formula; symmetry; theory; result
NiIrPt6; No. 139; r2SCAN + spin-orbit coupling; "local orbital moment on Ni for spin quantisation along the c axis -0.028 Bohr magnetons; local orbital moment on Ir for spin quantisation along the c axis 0.150 Bohr magnetons; m_orb(Ni) for M ∥ [110] -0.006 Bohr magnetons; m_orb(Ir) for M ∥ [110] 0.080 Bohr magnetons"
TlAgFe2Cl8; R-3; r2SCAN + spin-orbit coupling; "Fe orbital moment for magnetization along [0.12 0.18 1] 0.027 Bohr magnetons; Fe orbital moment for magnetization along [−0.03 1 −0.01] 0.030 Bohr magnetons"
TlFe(PO4)2; No. 12; r2SCAN + spin-orbit coupling; "Fe orbital moment for magnetization along [−0.10 0 1] 0.016 Bohr magnetons; Fe orbital moment for magnetization along [−0.29 1 −0.05] 0.013 Bohr magnetons"
NbVFe2; No. 123; r2SCAN + spin-orbit coupling; "local orbital moment on Nb for spin quantisation along the c axis -0.013 Bohr magnetons; local orbital moment on Fe for spin quantisation along the c axis 0.051 Bohr magnetons"
GdMgCuAs2; No. 156; r2SCAN + spin-orbit coupling; "orbital moment per Gd atom (M ∥ a) 0.021 Bohr magnetons; Gd orbital moment for magnetization along [0.03 0.06 1] 0.020 Bohr magnetons"
Co2ZnAl; No. 123; r2SCAN + spin-orbit coupling; m_orb(Co) for M ∥ [1 −1 0] 0.077 Bohr magnetons
FeRhCu2; No. 119; r2SCAN + spin-orbit coupling; "local orbital moment on Fe for spin quantisation along the c axis 0.061 Bohr magnetons; local orbital moment on Rh for spin quantisation along the c axis 0.039 Bohr magnetons; orbital moment per Fe atom (M ∥ a) 0.062 Bohr magnetons; orbital moment per Rh atom (M ∥ a) 0.043 Bohr magnetons"
Co2AlB2; No. 65; r2SCAN + spin-orbit coupling; "local orbital moment on Co for spin quantisation along the c axis 0.013 Bohr magnetons; m_orb(Co) for M ∥ [2 −3 0] 0.009 Bohr magnetons"
LaMg2Co; No. 63; r2SCAN + spin-orbit coupling; "orbital moment per La atom (M ∥ a) -0.012 Bohr magnetons; La orbital moment for magnetization along [0 1 −0.23] 0.000 Bohr magnetons; Co orbital moment for magnetization along [0 1 −0.23] 0.069 Bohr magnetons"
La2Co3As4; No. 115; r2SCAN + spin-orbit coupling; "local orbital moment on La for spin quantisation along the c axis -0.003 Bohr magnetons; orbital moment per La atom (M ∥ a) -0.002 Bohr magnetons"
FeRhIrPt; No. 47; r2SCAN + spin-orbit coupling; "orbital moment per Fe atom (M ∥ a) 0.051 Bohr magnetons; local orbital moment on Fe for spin quantisation along the c axis 0.088 Bohr magnetons"
Mn2RuRh9; No. 123; r2SCAN + spin-orbit coupling; "local orbital moment on Mn for spin quantisation along the c axis 0.021 Bohr magnetons; orbital moment per Mn atom (M ∥ a) 0.027 Bohr magnetons"
Cs2TlCrI6; No. 225; r2SCAN + spin-orbit coupling; "m_orb(I) for M ∥ [1 1 −1] 0.010 Bohr magnetons; m_orb(I) for M ∥ [1 −1 0] 0.010 Bohr magnetons"
Zn2FeAl3O8; No. 166; r2SCAN + spin-orbit coupling; "local orbital moment on Fe for spin quantisation along the c axis 0.015 Bohr magnetons; orbital moment per Fe atom (M ∥ a) 0.015 Bohr magnetons"
NbV3Se2S6; No. 25; r2SCAN + spin-orbit coupling; local orbital moment on Se for spin quantisation along the c axis 0.004 Bohr magnetons
MnPt9Zn2; No. 123; r2SCAN + spin-orbit coupling; "local orbital moment on Mn for spin quantisation along the c axis 0.025 Bohr magnetons; orbital moment per Mn atom (M ∥ a) 0.030 Bohr magnetons"